Relaxed structures from a DFT study of these cases:
- an O vacancy with added F near the interface of amorphous La2O3 on amorphous SiO2
- an O vacancy near the interface of amorphous La2O3 on amorphous SiO2

They can include metastable forms and reference structures, such as a clean host or a free molecule. Learned potentials proposed many of the starting structures, and made any amorphous part.

A periodic cell (FLa36O123Si35, charge +3), relaxed in HSE06:
195
Lattice="11 0 0 0 11 0 0 0 26.0342" pbc="T T T"
Si 1.476 3.743 0.038
O 4.643 5.804 0.152
O 0.942 8.054 0.274
O 5.689 8.164 0.268
La 1.345 0.683 0.457
O 7.407 10.83 0.498
La 10.586 6.091 0.689
O 9.946 0.428 0.849
La 8.725 2.935 0.771
O 2.788 3.185 0.871
O 0.15 3.398 0.905
O 3.065 10.265 1.091
La 2.949 7.313 1.344
O 6.119 3.332 1.551
O 8.893 4.95 2.185
La 7.209 9.154 2.372
O 5.421 10.773 2.394
O 1.166 6.143 2.452
La 6.528 5.408 2.657
O 1.245 0.617 2.933
O 8.602 2.081 2.92
O 4.18 5.925 2.979
O 9.428 8.541 2.965
La 2.69 4.163 3.219
La 10.018 0.065 3.327
La 3.263 10.722 3.414
La 6.401 1.669 3.465
O 2.758 8.424 3.454
O 6.51 7.533 3.886
La 0.334 7.561 4.092
O 3.605 2.304 4.251
La 9.528 4.005 4.279
O 7.852 10.496 4.325
O 6.902 4.065 4.457
O 0.956 4.108 4.817
La 4.162 7.292 4.908
O 10.305 1.777 5.037
O 10.618 9.513 5.369
O 9.559 6.248 5.463
La 8.293 8.306 5.492
La 1.536 1.858 5.559
O 3.7 5.19 5.724
O 6.248 1.416 5.818
O 2.805 10.796 6.044
O 1.795 7.514 6.071
La 5.417 3.707 6.249
La 8.612 0.962 6.38
F 5.644 8.642 6.454
La 1.55 5.304 6.85
La 1.186 9.556 7.018
La 5.17 10.934 7.372
O 8.727 3.095 7.491
O 1.59 2.916 7.624
O 8.63 8.109 7.836
O 10.567 0.267 7.879
O 6.23 5.122 7.983
La 8.666 5.731 7.963
O 7.344 0.186 8.23
O 4.982 2.139 8.22
O 10.902 5.356 8.592
O 3.549 9.047 8.707
O 2.91 5.395 8.909
La 10.616 2.787 9.045
La 7.136 2.637 9.227
La 4.74 6.753 9.152
La 9.209 10.001 9.268
La 3.161 2.941 9.367
O 4.723 9.362 9.528
O 8.453 4.543 10.074
O 9.074 1.45 10.232
La 1.172 6 10.521
O 0.289 8.835 10.598
O 1.134 3.654 10.672
O 2.498 1.113 10.756
La 2.587 9.777 10.973
O 6.103 6.717 11.087
O 3.207 7.234 11.178
O 6.516 2.346 11.534
O 4.132 3.76 11.486
O 8.403 9.839 11.498
La 6.347 8.855 11.842
La 8.008 5.319 12.098
La 8.568 1.2 12.371
Si 5.366 3.127 12.351
O 4.719 10.461 12.429
La 1.976 2.556 12.515
O 10.641 6.276 12.639
La 10.26 8.782 12.719
La 4.22 6.061 12.869
O 0.087 1.462 13.111
O 5.981 4.421 13.096
O 1.903 5.043 13.129
O 1.546 9.7 13.151
O 4.586 2.034 13.321
O 8.864 3.415 13.258
O 8.129 7.612 13.329
Si 4.706 0.437 13.703
Si 0.559 5.63 13.826
O 5.676 7.697 13.897
O 9.569 10.683 14.049
O 3.329 0.209 14.523
Si 10.646 0.782 14.529
O 6.097 0.267 14.556
Si 7.129 7.725 14.624
Si 2.063 10.187 14.598
O 10.767 4.505 14.69
Si 9.47 3.512 14.751
O 0.974 6.842 14.874
O 0.889 0.073 15.315
O 9.928 2.046 15.305
O 3.515 6.305 15.413
O 2.542 8.867 15.41
O 7.364 9.135 15.388
O 8.289 4.094 15.699
O 7.432 6.56 15.696
Si 2.233 7.33 15.768
Si 6.688 10.505 15.893
O 5.657 4.743 16.155
Si 7.247 5.118 16.391
Si 4.235 5.357 16.6
O 7.77 0.412 16.676
O 3.127 4.23 16.931
O 5.435 10.204 16.861
O 2.085 7.259 17.372
O 0.965 2.839 17.73
O 4.48 6.35 17.845
Si 8.268 1.127 18.043
O 7.604 5.136 17.975
O 9.877 1.307 18.115
O 7.557 2.568 18.217
Si 2.385 3.47 18.16
Si 3.343 7.368 18.414
Si 5.185 9.828 18.411
O 3.919 8.85 18.5
O 3.41 2.317 18.62
Si 10.752 2.509 18.763
O 9.763 3.79 18.934
Si 8.145 3.918 18.904
O 6.534 9.109 18.996
O 4.838 0.171 19.241
O 7.856 0.289 19.349
O 1.987 4.491 19.358
Si 3.763 1.24 19.767
O 2.907 6.87 19.858
Si 7.608 9.841 19.971
O 2.426 0.466 20.24
O 0.382 2.122 20.215
O 9.053 9.141 20.213
O 7.615 4.066 20.424
Si 2.516 5.459 20.528
O 4.39 2.083 21.009
Si 1.105 0.936 21.057
O 3.81 4.725 21.14
O 0.381 8.174 21.157
O 0.029 10.752 21.156
Si 10.272 9.342 21.281
O 6.82 10.005 21.371
O 1.484 5.876 21.714
Si 4.386 3.434 21.884
Si 7.431 3.829 21.996
Si 1.369 7.43 22.197
O 2.904 8.022 22.245
O 5.859 3.794 22.397
O 1.662 1.422 22.51
O 8.036 2.409 22.523
O 9.588 9.29 22.738
O 8.059 5.065 22.818
Si 6.362 9.987 22.877
O 4.809 9.608 23.169
O 3.53 3.185 23.252
Si 3.898 8.287 23.463
O 6.48 0.455 23.553
O 0.835 7.697 23.703
O 7.222 8.915 23.731
Si 2.492 2.01 23.763
Si 7.58 1.629 23.871
O 4.912 7.103 23.879
Si 8.808 8.641 23.959
O 9.075 7.072 24.171
Si 8.307 5.643 24.295
O 8.865 0.908 24.576
O 1.395 2.739 24.743
O 3.398 1.131 24.782
O 3.035 8.597 24.819
O 0.952 10.243 24.772
Si 1.333 8.722 24.896
O 6.936 2.606 24.963
O 6.915 5.963 25.107
O 9.193 4.739 25.251
Si 5.566 6.843 25.36
O 9.217 9.332 25.36
La 4.899 3.542 25.689
O 1.583 5.3 25.778
Si 8.861 10.846 25.84
La 4.913 10.516 25.964

A periodic cell (FLa36O123Si35, charge +3), relaxed in HSE06:
195
Lattice="11 0 0 0 11 0 0 0 26.0342" pbc="T T T"
Si 1.474 3.743 0.037
O 4.638 5.804 0.146
O 0.94 8.053 0.272
O 5.683 8.163 0.268
La 1.345 0.683 0.456
O 7.407 10.83 0.496
La 10.584 6.091 0.689
O 9.945 0.427 0.849
La 8.724 2.934 0.77
O 2.787 3.186 0.871
O 0.148 3.398 0.905
O 3.064 10.264 1.089
La 2.948 7.313 1.341
O 6.119 3.331 1.55
O 8.892 4.948 2.186
O 1.165 6.142 2.45
La 7.21 9.152 2.368
O 5.42 10.771 2.392
La 6.529 5.406 2.659
O 1.247 0.621 2.933
O 8.604 2.08 2.919
O 4.18 5.924 2.978
O 9.427 8.536 2.961
La 2.69 4.163 3.218
La 10.019 0.063 3.326
La 3.262 10.72 3.412
La 6.403 1.665 3.463
O 2.757 8.424 3.453
O 6.509 7.533 3.885
La 0.333 7.558 4.091
O 3.61 2.312 4.26
La 9.528 4.002 4.279
O 7.853 10.494 4.321
O 6.902 4.062 4.458
O 0.956 4.108 4.816
La 4.161 7.291 4.907
O 10.307 1.775 5.035
O 10.616 9.51 5.366
O 9.555 6.247 5.463
La 8.292 8.305 5.49
La 1.538 1.858 5.559
O 3.7 5.192 5.726
O 6.249 1.412 5.816
O 2.804 10.794 6.04
O 1.793 7.513 6.069
La 5.412 3.699 6.244
La 8.614 0.962 6.379
F 5.644 8.632 6.46
La 1.549 5.303 6.85
La 1.184 9.555 7.015
La 5.17 10.93 7.371
O 8.728 3.094 7.487
O 1.588 2.915 7.625
O 8.626 8.105 7.835
O 10.565 0.26 7.875
O 6.229 5.109 7.988
La 8.665 5.729 7.96
O 7.344 0.184 8.229
O 4.979 2.134 8.218
O 10.9 5.357 8.591
O 3.551 9.048 8.705
O 2.909 5.396 8.908
La 10.613 2.792 9.048
La 4.742 6.75 9.148
La 7.134 2.638 9.223
La 9.206 10 9.265
La 3.16 2.94 9.366
O 4.724 9.362 9.528
O 8.459 4.538 10.072
O 9.073 1.449 10.229
La 1.172 6.004 10.52
O 0.291 8.828 10.598
O 1.133 3.655 10.672
O 2.497 1.112 10.755
La 2.589 9.777 10.971
O 6.105 6.715 11.083
O 3.209 7.233 11.176
O 6.516 2.346 11.53
O 4.131 3.76 11.485
O 8.403 9.838 11.496
La 6.347 8.853 11.839
La 8.009 5.317 12.096
Si 5.366 3.126 12.348
La 8.567 1.199 12.368
O 4.72 10.46 12.427
La 1.974 2.556 12.513
O 10.64 6.274 12.638
La 10.261 8.78 12.717
La 4.219 6.059 12.867
O 0.085 1.46 13.108
O 5.981 4.42 13.094
O 1.903 5.043 13.128
O 1.548 9.699 13.149
O 4.587 2.032 13.319
O 8.863 3.413 13.257
O 8.129 7.613 13.327
Si 4.708 0.435 13.701
Si 0.558 5.628 13.825
O 5.676 7.696 13.894
O 9.568 10.681 14.047
O 3.332 0.207 14.523
Si 10.646 0.781 14.526
O 6.1 0.266 14.553
Si 7.129 7.724 14.622
Si 2.065 10.186 14.596
Si 9.469 3.51 14.749
O 10.766 4.503 14.688
O 0.972 6.841 14.873
O 0.89 0.073 15.311
O 9.929 2.045 15.303
O 3.514 6.303 15.411
O 2.541 8.865 15.409
O 7.361 9.132 15.391
O 8.288 4.09 15.699
O 7.435 6.556 15.69
Si 2.232 7.329 15.766
Si 6.688 10.505 15.892
O 5.656 4.742 16.152
Si 7.246 5.116 16.388
Si 4.234 5.355 16.598
O 7.77 0.409 16.678
O 3.126 4.226 16.926
O 5.431 10.21 16.857
O 2.084 7.256 17.37
O 0.963 2.837 17.729
O 4.479 6.346 17.843
Si 8.266 1.126 18.045
O 7.602 5.135 17.973
O 9.874 1.305 18.118
O 7.555 2.568 18.217
Si 2.384 3.469 18.157
Si 3.342 7.366 18.412
Si 5.184 9.829 18.407
O 3.919 8.848 18.493
O 3.408 2.317 18.62
Si 10.751 2.509 18.763
O 9.762 3.79 18.932
Si 8.144 3.918 18.903
O 6.534 9.11 18.988
O 4.834 0.168 19.241
O 7.85 0.292 19.353
O 1.987 4.494 19.353
Si 3.761 1.24 19.766
O 2.908 6.872 19.858
Si 7.605 9.839 19.969
O 2.424 0.466 20.24
O 0.381 2.124 20.216
O 9.052 9.142 20.209
O 7.616 4.068 20.423
Si 2.515 5.46 20.525
O 4.389 2.082 21.008
Si 1.104 0.936 21.057
O 3.807 4.723 21.138
O 0.379 8.175 21.155
O 0.027 10.753 21.156
Si 10.27 9.343 21.278
O 6.813 9.99 21.367
O 1.483 5.877 21.711
Si 4.384 3.433 21.882
Si 7.429 3.831 21.995
Si 1.368 7.431 22.195
O 2.902 8.024 22.244
O 5.857 3.794 22.395
O 1.661 1.422 22.51
O 8.036 2.411 22.521
O 9.583 9.292 22.735
O 8.055 5.067 22.818
Si 6.361 9.984 22.876
O 4.807 9.61 23.174
O 3.529 3.185 23.251
O 6.485 0.453 23.546
Si 3.897 8.288 23.463
O 0.833 7.699 23.701
O 7.219 8.913 23.732
Si 2.491 2.011 23.763
Si 7.58 1.629 23.869
O 4.912 7.105 23.876
Si 8.806 8.641 23.957
O 9.075 7.072 24.169
Si 8.305 5.644 24.295
O 8.866 0.91 24.576
O 1.393 2.738 24.743
O 3.397 1.132 24.782
O 3.033 8.595 24.819
O 0.951 10.243 24.771
Si 1.331 8.721 24.894
O 6.933 2.604 24.96
O 6.916 5.966 25.11
O 9.191 4.739 25.25
Si 5.563 6.843 25.358
O 9.217 9.333 25.358
La 4.898 3.541 25.689
O 1.58 5.3 25.776
Si 8.861 10.847 25.839
La 4.912 10.515 25.964

A periodic cell (FLa36O123Si35, charge +2, net moment 1 μB), relaxed in HSE06:
195
Lattice="11 0 0 0 11 0 0 0 26.0342" pbc="T T T"
Si 1.452 3.77 0.068
O 4.546 5.831 0.055
O 0.943 8.083 0.26
O 5.666 8.16 0.261
La 1.349 0.705 0.483
O 7.414 10.836 0.53
La 10.56 6.161 0.742
La 8.726 2.965 0.8
O 9.953 0.455 0.858
O 2.777 3.226 0.891
O 0.137 3.375 0.928
O 3.058 10.27 1.082
La 2.927 7.318 1.363
O 6.149 3.39 1.591
O 8.908 4.973 2.237
La 7.215 9.12 2.444
O 5.421 10.778 2.371
O 1.136 6.157 2.494
La 6.576 5.428 2.797
O 9.456 8.562 2.843
O 8.618 2.096 2.942
O 4.218 5.926 2.941
O 1.251 0.608 2.971
La 10.014 0.033 3.337
La 2.725 4.167 3.261
O 2.816 8.424 3.44
La 3.289 10.689 3.413
La 6.404 1.653 3.467
O 6.495 7.595 4.046
La 0.174 7.503 4.169
O 3.66 2.288 4.253
La 9.577 3.956 4.293
O 7.829 10.516 4.276
O 6.89 4.048 4.527
O 0.955 4.011 4.809
La 4.12 7.25 4.918
O 10.314 1.693 5.062
O 10.476 9.433 5.449
La 1.559 1.774 5.528
O 9.591 6.167 5.488
O 3.659 5.092 5.605
O 6.278 1.454 5.811
La 8.216 8.507 5.786
O 1.787 7.45 6.04
O 2.891 10.703 5.972
La 5.342 3.574 6.239
La 8.531 1.016 6.381
La 1.573 5.235 6.832
F 5.424 8.13 6.865
La 1.303 9.497 7.053
O 7.496 10.31 7.507
La 5.131 10.662 7.547
O 1.719 2.841 7.577
O 8.781 3.088 7.558
O 10.713 0.286 7.947
La 8.78 5.646 7.901
O 8.873 7.914 7.964
O 6.193 4.872 8.07
O 5.086 1.897 8.335
O 10.947 5.219 8.556
O 3.19 9.255 8.585
O 2.921 5.378 8.865
La 10.698 2.577 8.967
La 4.719 6.846 9.136
La 9.322 9.871 9.21
La 7.086 2.96 9.287
La 3.247 2.899 9.354
O 5.097 9.29 9.694
O 8.921 1.421 10.052
O 8.425 4.694 10.147
La 1.173 5.902 10.478
O 0.243 8.89 10.545
O 1.167 3.579 10.627
O 2.536 1.125 10.747
La 2.637 9.77 10.891
O 6.031 6.697 11.123
O 3.164 7.233 11.105
O 8.433 9.848 11.413
O 4.139 3.766 11.491
O 6.518 2.387 11.568
La 6.331 8.908 11.75
La 8.562 1.204 12.243
La 7.991 5.394 12.175
Si 5.359 3.15 12.389
O 4.71 10.48 12.445
La 1.989 2.54 12.494
O 10.635 6.292 12.619
La 10.267 8.802 12.665
La 4.228 6.105 12.813
O 0.055 1.462 13.044
O 5.952 4.444 13.146
O 1.887 5.038 13.083
O 1.548 9.693 13.107
O 8.843 3.404 13.232
O 4.571 2.05 13.343
O 8.144 7.66 13.334
Si 4.687 0.449 13.716
Si 0.554 5.632 13.792
O 5.671 7.723 13.879
O 9.513 10.709 13.986
O 3.297 0.223 14.521
Si 10.609 0.787 14.464
O 6.067 0.291 14.584
Si 7.118 7.763 14.604
Si 2.04 10.185 14.555
Si 9.46 3.509 14.715
O 10.753 4.509 14.652
O 0.981 6.825 14.86
O 0.843 0.06 15.252
O 9.939 2.054 15.277
O 3.521 6.311 15.401
O 2.523 8.872 15.384
O 7.342 9.151 15.414
O 8.293 4.105 15.679
O 7.428 6.572 15.659
Si 2.235 7.333 15.745
Si 6.681 10.531 15.901
O 5.667 4.75 16.168
Si 7.257 5.137 16.37
Si 4.244 5.374 16.59
O 7.777 0.441 16.668
O 3.137 4.247 16.939
O 5.442 10.248 16.895
O 2.089 7.273 17.354
O 0.978 2.847 17.737
O 4.487 6.375 17.831
Si 8.27 1.157 18.032
O 7.628 5.166 17.957
O 9.879 1.33 18.121
O 7.567 2.603 18.21
Si 2.395 3.488 18.166
Si 3.344 7.386 18.398
Si 5.181 9.851 18.434
O 3.915 8.87 18.497
O 3.419 2.337 18.635
Si 10.759 2.531 18.766
O 9.778 3.819 18.922
Si 8.16 3.951 18.896
O 6.522 9.129 19.032
O 4.825 0.182 19.279
O 7.838 0.323 19.333
O 1.986 4.508 19.362
Si 3.758 1.264 19.79
O 2.909 6.886 19.843
Si 7.607 9.883 19.979
O 0.374 2.15 20.227
O 9.058 9.191 20.205
O 2.415 0.497 20.258
O 7.644 4.095 20.423
Si 2.512 5.484 20.527
O 4.383 2.111 21.028
Si 1.101 0.974 21.083
O 0.373 8.211 21.143
O 3.798 4.749 21.152
O 0.024 10.79 21.191
Si 10.265 9.378 21.288
O 6.847 10.071 21.388
O 1.475 5.915 21.703
Si 4.386 3.465 21.9
Si 7.443 3.854 21.997
Si 1.363 7.471 22.187
O 2.895 8.066 22.218
O 5.868 3.834 22.376
O 1.667 1.471 22.526
O 8.033 2.429 22.53
O 9.566 9.304 22.734
O 8.079 5.076 22.831
Si 6.353 10.045 22.884
O 4.795 9.663 23.126
O 3.544 3.217 23.274
Si 3.894 8.339 23.434
O 6.459 0.508 23.569
O 0.829 7.742 23.689
O 7.204 8.978 23.749
Si 2.499 2.048 23.791
O 4.924 7.166 23.831
Si 7.574 1.666 23.892
Si 8.787 8.676 23.968
O 9.03 7.105 24.177
Si 8.284 5.666 24.314
O 8.849 0.929 24.595
O 3.397 1.163 24.805
O 1.396 2.778 24.758
O 3.034 8.635 24.791
O 0.954 10.282 24.772
Si 1.336 8.759 24.89
O 6.942 2.655 24.976
O 6.866 5.959 25.086
O 9.173 4.793 25.295
Si 5.524 6.86 25.328
O 9.226 9.362 25.359
La 4.905 3.576 25.749
O 1.521 5.329 25.812
Si 8.86 10.866 25.865
La 4.928 10.512 25.994

A periodic cell (FLa36O123Si35, charge +1), relaxed in HSE06:
195
Lattice="11 0 0 0 11 0 0 0 26.0342" pbc="T T T"
Si 1.372 3.854 0.053
O 5.623 8.113 0.223
O 0.92 8.151 0.285
La 1.274 0.807 0.438
O 7.358 10.809 0.497
La 8.727 2.974 0.802
O 9.901 0.401 0.855
O 0.112 3.228 0.856
O 2.726 3.347 0.867
La 10.332 6.389 0.905
O 2.991 10.421 1.033
La 2.835 7.079 1.261
O 6.084 3.303 1.57
O 8.842 4.893 2.244
La 7.169 9.044 2.336
O 5.363 10.673 2.356
O 1.044 6.078 2.473
O 9.383 8.128 2.622
La 6.514 5.353 2.752
O 1.198 0.686 2.881
O 8.594 2.055 2.929
O 4.142 5.834 2.888
La 10.001 0.075 3.318
La 2.7 4.05 3.306
O 2.686 8.326 3.358
La 3.18 10.668 3.378
La 6.383 1.557 3.453
O 6.428 7.507 3.969
La 0.424 7.55 4.118
O 7.827 10.377 4.139
O 3.679 2.214 4.265
La 9.514 3.94 4.343
O 6.877 4.064 4.506
O 0.927 4.029 4.851
La 4.091 7.203 4.867
O 10.285 1.693 5.041
O 10.411 9.373 5.201
O 9.524 6.145 5.52
La 8.355 8.201 5.461
La 1.488 1.78 5.633
O 3.67 5.051 5.596
O 6.408 1.473 5.743
O 2.534 10.678 5.736
O 1.828 7.421 6.048
La 5.377 3.524 6.244
La 8.577 0.893 6.406
La 1.584 5.24 6.882
F 5.134 8.192 6.898
La 1.22 9.513 7.115
O 8.794 3.043 7.475
O 1.569 2.868 7.686
O 10.507 0.078 7.812
O 8.522 8.026 7.783
La 8.675 5.648 7.931
La 5.069 10.552 7.925
O 6.294 4.877 8.049
O 7.363 0.159 8.308
O 4.968 1.967 8.292
O 10.925 5.378 8.591
O 2.886 9.975 8.636
O 2.963 5.405 8.865
La 7.127 2.596 9.191
La 10.597 2.881 9.159
La 4.912 6.715 9.16
La 9.152 9.933 9.253
La 3.18 2.901 9.409
O 5.376 9.055 9.714
O 8.585 4.449 10.068
O 9.123 1.413 10.235
La 1.233 6.09 10.501
O 0.333 8.628 10.625
O 1.173 3.702 10.717
O 2.58 1.197 10.915
La 2.669 9.794 10.888
O 6.186 6.556 11.135
O 3.292 7.25 11.125
O 6.558 2.356 11.528
O 4.191 3.787 11.501
O 8.502 9.831 11.522
La 6.378 8.852 11.74
La 8.057 5.287 12.079
La 8.604 1.17 12.356
Si 5.416 3.133 12.362
O 4.78 10.479 12.416
La 2.014 2.601 12.576
O 10.7 6.252 12.639
La 10.31 8.752 12.718
La 4.306 6.064 12.825
O 0.093 1.493 13.124
O 6.041 4.397 13.144
O 1.55 9.723 13.145
O 1.986 5.078 13.18
O 4.632 2.047 13.334
O 8.887 3.393 13.285
O 8.212 7.545 13.36
Si 4.745 0.445 13.684
Si 0.612 5.632 13.831
O 5.719 7.668 13.899
O 9.602 10.692 14.08
O 3.371 0.212 14.514
Si 10.674 0.799 14.536
O 6.128 0.293 14.562
Si 7.173 7.719 14.601
Si 2.088 10.21 14.573
O 10.822 4.494 14.688
Si 9.511 3.515 14.76
O 0.991 6.852 14.893
O 0.938 0.113 15.317
O 9.971 2.061 15.346
O 3.553 6.338 15.419
O 2.562 8.892 15.402
O 7.397 9.144 15.361
O 8.345 4.132 15.718
O 7.458 6.601 15.741
Si 2.263 7.355 15.753
Si 6.73 10.51 15.868
O 5.693 4.765 16.18
Si 7.287 5.148 16.396
Si 4.272 5.399 16.598
O 7.814 0.416 16.664
O 3.159 4.275 16.943
O 5.487 10.219 16.86
O 2.11 7.291 17.363
O 0.998 2.868 17.727
O 4.509 6.39 17.851
Si 8.3 1.151 18.016
O 7.635 5.165 17.989
O 9.91 1.319 18.123
O 7.599 2.599 18.182
Si 2.408 3.519 18.163
Si 3.363 7.408 18.401
Si 5.206 9.865 18.404
O 3.934 8.893 18.49
O 3.428 2.365 18.63
Si 10.784 2.53 18.753
O 9.802 3.815 18.914
Si 8.184 3.938 18.893
O 6.536 9.147 19.03
O 4.849 0.214 19.223
O 7.855 0.342 19.329
O 1.994 4.538 19.36
Si 3.791 1.287 19.771
O 2.916 6.923 19.847
Si 7.605 9.91 19.984
O 0.406 2.152 20.21
O 9.051 9.214 20.221
O 2.46 0.514 20.265
O 7.677 4.061 20.421
Si 2.533 5.514 20.523
O 4.435 2.138 20.996
Si 1.133 0.984 21.075
O 3.845 4.783 21.099
O 0.33 8.193 21.163
O 0.068 10.786 21.17
Si 10.265 9.4 21.297
O 6.821 10.12 21.376
O 1.505 5.928 21.714
Si 4.424 3.499 21.86
Si 7.479 3.822 21.994
Si 1.343 7.48 22.206
O 2.855 8.12 22.208
O 5.901 3.856 22.358
O 1.671 1.507 22.516
O 8.034 2.377 22.504
O 9.561 9.378 22.741
O 8.16 5.006 22.839
Si 6.323 10.07 22.873
O 4.765 9.689 23.11
O 3.553 3.274 23.211
Si 3.86 8.37 23.422
O 6.422 0.524 23.575
O 0.822 7.757 23.708
O 7.181 8.988 23.708
Si 2.492 2.141 23.763
O 4.881 7.18 23.78
Si 7.571 1.653 23.886
Si 8.764 8.686 23.931
O 9.022 7.116 24.062
Si 8.306 5.676 24.297
O 8.831 0.881 24.573
O 1.402 2.925 24.688
O 0.926 10.315 24.735
O 3.39 1.276 24.794
O 3.017 8.662 24.793
O 6.976 2.679 24.95
Si 1.311 8.8 24.904
O 6.862 5.989 25
Si 5.499 6.835 25.263
O 9.166 4.886 25.365
O 9.174 9.319 25.358
La 4.866 3.487 25.732
O 1.361 5.424 25.879
Si 8.813 10.834 25.854
O 4.53 5.764 25.981
La 4.849 10.489 25.996

A periodic cell (FLa36O123Si35, charge +1), relaxed in HSE06:
195
Lattice="11 0 0 0 11 0 0 0 26.0342" pbc="T T T"
Si 1.36 3.866 0.078
O 5.62 8.143 0.23
O 0.918 8.194 0.248
La 1.277 0.808 0.456
O 7.365 10.825 0.512
La 8.732 3.008 0.809
O 9.908 0.423 0.865
O 0.12 3.212 0.891
O 2.73 3.372 0.876
La 10.338 6.465 0.878
O 2.99 10.387 1.027
La 2.811 7.191 1.311
O 6.099 3.391 1.59
O 8.865 4.941 2.267
O 5.368 10.734 2.332
La 7.172 9.065 2.398
O 1.009 6.182 2.508
O 9.407 8.226 2.555
La 6.548 5.431 2.809
O 1.202 0.67 2.931
O 8.597 2.083 2.934
O 4.166 5.887 2.894
La 9.987 0.043 3.324
La 2.717 4.12 3.28
La 6.371 1.617 3.421
O 2.766 8.376 3.366
La 3.213 10.646 3.357
O 6.42 7.592 4.055
O 3.696 2.271 4.242
La 0.13 7.438 4.235
O 7.804 10.438 4.156
La 9.532 3.936 4.313
O 6.88 4.112 4.533
O 0.932 4.027 4.822
La 4.059 7.239 4.873
O 10.294 1.657 5.039
O 10.287 9.38 5.325
La 1.542 1.753 5.506
O 9.535 6.12 5.518
O 3.673 5.059 5.574
O 6.414 1.568 5.714
La 8.132 8.486 5.812
O 2.633 10.658 5.761
O 1.765 7.404 6.054
La 5.369 3.547 6.229
La 8.539 0.978 6.394
La 1.635 5.188 6.86
F 5.255 8.06 6.916
La 1.24 9.507 7.072
O 7.509 10.221 7.451
O 1.724 2.771 7.594
O 8.821 3.053 7.576
O 10.62 0.251 7.93
La 8.833 5.609 7.909
La 5.104 10.434 7.878
O 8.883 7.867 7.986
O 6.244 4.864 8.097
O 5.15 1.829 8.378
O 10.998 5.183 8.572
O 2.946 9.72 8.591
O 2.989 5.287 8.876
La 10.707 2.538 8.981
La 4.893 6.69 9.191
La 9.27 9.816 9.224
La 7.115 2.92 9.302
La 3.267 2.793 9.364
O 5.501 9.041 9.681
O 8.916 1.383 10.071
O 8.469 4.646 10.168
La 1.24 5.837 10.483
O 1.188 3.531 10.645
O 0.231 8.857 10.564
O 2.566 1.105 10.831
La 2.579 9.718 10.843
O 3.217 7.2 11.09
O 6.085 6.551 11.216
O 4.173 3.741 11.489
O 8.478 9.832 11.463
O 6.55 2.371 11.59
La 6.369 8.859 11.756
La 8.016 5.343 12.197
La 8.579 1.163 12.266
Si 5.38 3.124 12.403
O 4.747 10.455 12.408
La 2.014 2.508 12.525
O 10.656 6.253 12.62
La 10.277 8.767 12.686
La 4.267 6.074 12.829
O 0.059 1.444 13.068
O 1.912 5.013 13.101
O 1.527 9.666 13.126
O 5.96 4.394 13.203
O 4.585 2.015 13.341
O 8.852 3.358 13.277
O 8.171 7.617 13.373
Si 4.709 0.41 13.682
Si 0.572 5.605 13.796
O 5.684 7.675 13.936
O 9.534 10.686 14.037
O 3.325 0.179 14.498
Si 10.631 0.77 14.492
O 6.088 0.258 14.562
Si 7.138 7.737 14.631
Si 2.053 10.164 14.553
Si 9.483 3.484 14.747
O 10.771 4.49 14.669
O 0.993 6.806 14.861
O 0.883 0.06 15.272
O 9.976 2.039 15.32
O 3.534 6.298 15.412
O 2.538 8.855 15.389
O 7.358 9.132 15.44
O 8.322 4.091 15.719
O 7.465 6.565 15.703
Si 2.245 7.317 15.742
Si 6.7 10.524 15.89
O 5.688 4.747 16.196
Si 7.281 5.129 16.394
O 7.793 0.458 16.642
Si 4.264 5.377 16.602
O 5.466 10.272 16.902
O 3.156 4.253 16.958
O 2.092 7.264 17.352
O 0.987 2.86 17.736
O 4.498 6.388 17.839
Si 8.278 1.169 18.009
O 7.64 5.175 17.984
O 9.887 1.333 18.123
O 7.582 2.616 18.203
Si 2.398 3.505 18.178
Si 3.347 7.399 18.389
Si 5.18 9.867 18.432
O 3.911 8.888 18.469
O 3.412 2.348 18.652
Si 10.769 2.535 18.761
O 9.795 3.826 18.918
Si 8.178 3.955 18.904
O 6.507 9.137 19.054
O 4.818 0.193 19.282
O 7.822 0.337 19.3
O 1.981 4.531 19.368
Si 3.764 1.281 19.807
O 2.905 6.918 19.836
Si 7.596 9.913 19.979
O 0.382 2.16 20.221
O 9.049 9.228 20.2
O 2.428 0.515 20.295
O 7.675 4.093 20.433
Si 2.518 5.516 20.524
O 4.408 2.141 21.024
Si 1.105 1.001 21.103
O 3.825 4.787 21.112
O 0.337 8.221 21.136
O 0.034 10.81 21.204
Si 10.252 9.409 21.29
O 6.848 10.148 21.385
O 1.488 5.947 21.707
Si 4.406 3.508 21.88
Si 7.466 3.85 22.006
Si 1.343 7.506 22.184
O 2.861 8.13 22.183
O 5.887 3.87 22.359
O 1.653 1.541 22.533
O 8.03 2.411 22.521
O 9.538 9.348 22.726
O 8.129 5.04 22.857
Si 6.321 10.106 22.871
O 4.761 9.724 23.07
O 3.544 3.293 23.237
Si 3.864 8.403 23.397
O 6.413 0.558 23.576
O 0.817 7.798 23.681
O 7.166 9.031 23.73
Si 2.48 2.159 23.787
O 4.892 7.225 23.773
Si 7.562 1.683 23.901
Si 8.744 8.707 23.944
O 8.973 7.137 24.116
Si 8.263 5.69 24.326
O 8.822 0.915 24.59
O 1.389 2.942 24.71
O 0.927 10.361 24.715
O 3.376 1.287 24.814
O 3.016 8.707 24.759
Si 1.314 8.845 24.871
O 6.962 2.704 24.968
O 6.808 5.972 25.026
Si 5.465 6.869 25.272
O 9.14 4.905 25.383
O 9.189 9.356 25.35
La 4.87 3.566 25.752
O 1.32 5.436 25.917
Si 8.816 10.859 25.866
O 4.456 5.828 25.972
La 4.866 10.513 25.993
